{"formula": "Ag3Al8Y3", "sg": "C2/m", "case": "silicon on the aluminum site (SiAl) (5-fold site), substitution level 1/16", "xc": "r2SCAN meta-GGA", "DOS near E_F (about ±0.4 eV) [states/eV per atom]": 0.356}
{"formula": "Al4Ga4N7O", "sg": "R3m", "case": "dopant pair: middle", "xc": "r2SCAN meta-GGA", "remark": "doubtful", "binding energy E_b of the defect pair (negative for attraction) [eV]": 0.331}
{"formula": "chalcopyrite CdSiAs2", "sg": "I-42d", "case": "Zr substituting for Cd, 1 in 8", "xc": "DFT-LDA", "remark": "doubtful: the moment doesn't fit the electron count, so bands are partly filled on this k-mesh", "net magnetic moment of the simulation cell (spin only) [μ_B]": 1.84, "maximum site-projected spin moment [μ_B]": 0.643}
{"formula": "Pt7V(100)", "sg": "I4/mmm", "case": "7.8 Å slab", "xc": "DFT (PBEsol)", "work function [eV]": 5.5}